Simulation summary

Within revPBE, tetragonal ordered PbS₀.₅Se₀.₅ (P4/mmm) (remark: doubtful: it includes the strain energy of another functional's geometry) is found to have a formation energy of -0.58 eV/atom.
orthorhombic Sn₂CuAu (Imm2) was studied in DFT-r2SCAN (remark: doubtful: it includes the strain energy of another functional's geometry), where its formation energy equals -0.05 eV/atom.
Within revPBE+D3(BJ), tetragonal InAu (P4/mmm) (remark: doubtful: it includes the strain energy of another functional's geometry) is found to have a formation energy of -0.11 eV/atom. Experimentally, InAu (phase not stated) has a formation enthalpy of -10.8 kcal/mol (298.15 K).
Pb2Si4C5Ge (Cm) was studied in DFT-PBEsol, where its formation energy equals 0.52 eV/atom.
monoclinic NiCoRu₂Si₈ (C2/m) was studied in AM05 (remark: doubtful: it includes the strain energy of another functional's geometry), where its formation energy equals -0.47 eV/atom.
Cu4BiAsP2S4 (Pm) was studied in DFT-PBE (remark: doubtful: it includes the strain energy of another functional's geometry), where its formation energy equals -0.14 eV/atom.
Within r²SCAN+D3(BJ), monoclinic ordered SnS₀.₅Se₁.₅ (Cm) is found to have a formation energy of -0.47 eV/atom.
rhombohedral ZnSnSe₂ (R3m) was studied in SevenNet-0+D3(BJ) (machine-learned potential), where its formation energy equals -0.42 eV/atom.
Within DFT-PBEsol, rhombohedral lutetium(III) oxide (Lu₂O₃) (R3̄c) is found to have a formation energy of -3.57 eV/atom. When Lu2O3 (Ia-3) is measured, the formation enthalpy is -452.8 kcal/mol (298 K, combustion calorimetry).
cubic titanium monocarbide was studied in PET-OMat-S (machine-learned potential), where its formation energy equals -0.87 eV/atom. Experiment gives TiC (Fm-3m) a formation enthalpy of -44.1 kcal/mol, or -0.956 eV/atom (298 K).
An ultrathin sheet of monoclinic ordered WS₁.₅Se₀.₅ (Cm) (1L) was studied in PBE+D3(BJ), where its formation energy equals -0.74 eV/atom.
Within DFT (LDA), cubic tin monotelluride (remark: doubtful: it includes the strain energy of another functional's geometry) is found to have a formation energy of -0.28 eV/atom. Experimentally, SnTe (Fm-3m) has a formation enthalpy of -61.1 kJ/mol (cubic).
Within PBE+D3(BJ), a sheet of AgSbBr4 (P2/m) (1 layer) is found to have a formation energy of -0.62 eV/atom.
trigonal AlIn₂SbAs₂ (P3m1) was studied in MACE-MPA-0 (machine-learned potential), where its formation energy equals -0.21 eV/atom.
trigonal Ga₃InAl₂N₆ (P31m) was studied in PET-MAD-S 1.6 (machine-learned potential), where its formation energy equals -0.90 eV/atom.
tetragonal Na₂Cs₂PBr (P4mm) was studied in revPBE+D3(BJ) (remark: doubtful: it includes the strain energy of another functional's geometry), where its formation energy equals -0.82 eV/atom.